Calculated properties

| Compound | Space group | Method | Remark | ΔE_mix vs. Fm-3m CaF2 and Fm-3m MgF2 [meV/atom] |
|---|---|---|---|---|
| CaMg3F8 | Pm-3m | PET-MAD-S 1.6 (machine-learned potential) | doubtful: the cell and its end members may not have kept one structure | 38.04 |